Compound  Symmetry  System  Method  Remark  Result  observed
PbNb₂GaSb₂  P4̄m2, #115  -  DFT-LDA  -  formation energy -0.2 eV per atom  -
VMo  Fd3̄m, #227  -  OFR2  -  formation energy -0.1 eV per atom  -
magnesium tetraphosphide (MgP₄)  P2₁/c, #14  P = 5 GPa  r²SCAN  without LO-TO splitting  highest optical phonon frequency at Γ 510 cm^-1  -
Sn6Si5Ge  Cm  -  r²SCAN  -  hole effective mass (harmonic mean over directions) 0.092 m_e; highest zone-center phonon frequency of the computed cell 459.9 cm^-1; mixing energy relative to SnGe and SnSi in the Imm2 structure 6.114 meV atom⁻¹  -
CaCu₄P₂  R3̄m, #166  (0001) plane strained biaxially by -0.5%  MS-B86bl  -  computed electronic band gap 0.0 eV  -
ordered Ba₀.₅Sr₀.₅Ag₂GeSi  Amm2, #38  (001) plane strained biaxially by +4.5%  HSE  doubtful  energy difference ΔE with respect to the unstrained lattice 25.99 meV atom⁻¹  -
Ti₂AlC  R3m, #160  -  GGA-PBEsol  -  resistivity ρ at 300 K 14 μΩ-cm  Ti2AlC (MAX phase): resistivity = 36 μΩ cm (300 K, residual resistivity ratio 4.9)
diiron carbide (Fe₂C)  I4/mcm, #140  -  SOGGA  -  net magnetization 1.1 μB/atom  Fe2C (ε): saturation moment per atom = 1.15 μB
GeSi₅  C2/m, #12  lattice fixed to that of SnSi₅  r²SCAN  -  lowest optical phonon frequency at Γ (imaginary shown as negative) 97.10 cm^-1  -
ZrTiZn  P4/mmm, #123  -  GGA-PBEsol  -  C33 118.4 GPa; C44 79.70 GPa; ħω_p (directional average) 3.434 eV; in-plane Drude plasma frequency 3.649 eV; Drude plasma energy ħω_p along the c axis 2.959 eV; ⟨ρλ⟩ (orientational average) 11.85 10⁻¹⁶ Ω m²  -
B2 VRu  Pm-3m  +4.5% uniaxial strain along [111], other dimensions held  HSE  -  computed electronic band gap 0.0 eV  unstrained VRu (CsCl type, Pm-3m): band gap = 0 eV (a metal, no gap)
B₂NP  I4̄2d, #122  (001) plane strained biaxially by -2.4%  SOGGA11  -  volume per atom 8 Å³ per atom  -
MgTiAuCu  F4̄3m, #216  -  rVV10  -  computed electronic band gap 0.0 eV  -
HfPtCuIn  F4̄3m, #216  -  DFT-LDA  without LO-TO splitting  highest optical phonon frequency at Γ 159 cm^-1  -
BaCaCO3F2  P63/mmc  -  GGA-PBEsol  -  m_e* 1.06 m_e  -
Au₃Cu₂Ag  C2/m, #12  -  GGA-PBEsol  -  formation energy 0.0 eV per atom  -
TiWVC₃  P3m1, #156  -  r²SCAN  -  lowest optical phonon frequency at Γ (imaginary shown as negative) 104.6 cm^-1  -
chalcopyrite CuBSe₂  -  uniaxially strained by +3% along [110], zero transverse strain  GGA-PBEsol  -  energy difference ΔE with respect to the unstrained lattice 8.278 meV atom⁻¹; uniaxial tensile stress (negative in compression) 5.158 GPa  -
corundum V2O3  R-3c  -3% biaxial strain in the (10-10) plane, other dimensions held  optB88-vdW+U  -  density of electronic states g(E) within roughly 0.2 eV on either side of the Fermi level 0.198 states/eV per atom; spin polarization near E_F 99.85 %; maximum local spin moment 1.922 Bohr magnetons  unstrained V2O3 (R-3c): ordered moment = 1.2 μB (for V)
ZnAsS₃  C2/m, #12  (001) plane strained biaxially by +1.5%  rVV10  -  lowest optical phonon frequency at Γ (imaginary shown as negative) 29.26 cm^-1  -
Al₅N₂P₃  R3m, #160  -  GW (G₀W₀@HSE06)  -  computed electronic band gap 1.2 eV  -
Cu₂HgBr₂ClI  P1, #1  -  GGA-PBEsol  -  formation energy -0.5 eV per atom  -
InGa₅P₆  R3, #146  -  GGA-PBEsol  -  lowest optical phonon frequency at Γ (imaginary shown as negative) 67.71 cm^-1  -
FeNiAs  P-62m  -  HSE  not the ground state  volume per atom 14 Å³ per atom  -